DFT results

## Co-Ni-Cu compound CoNi2Cu (#123), Cu-site Mn, 1 in 8
DFT-r2SCAN results
substitution energy: -0.65 eV

## KRhTe2 (P-3m1), Ir substituting for Rh, 1 in 9
optB86b-vdW results
remark: doubtful: it includes the strain energy of another functional's geometry
substitution energy: 0.40 eV

## rhombohedral Sb2Te3, Sb-site Bi, 1 in 14
DFT-r2SCAN results
remark: doubtful: it includes the strain energy of another functional's geometry
substitution energy: -0.32 eV

## iron palladium oxide FePd2O6, Pd-site Co in a sheet, 1 in 8
DFT-r2SCAN results
remark: doubtful: the cells may be in different spin or electronic states, so their differences needn't come from the stated change
substitution energy: -3.10 eV

## Cd3SSe2 (P3m1), In substituting for Cd (site 3 of 6), 1 in 18
AM05 results
remark: doubtful: it includes the strain energy of another functional's geometry
substitution energy: 0.73 eV

## TiGeN2O (#9), Ge-site Al, 1 in 6
DFT-r2SCAN results
substitution energy: -1.03 eV

## ZrPt6Sn (P4/mmm), W substituting for Zr, 1 in 4
DFT-r2SCAN results
substitution energy: 4.23 eV

## wurtz-stannite CdAg2SiS4, Cd-site Zn, 1 in 4
PET-OMat-S (machine-learned potential) results
substitution energy: -0.15 eV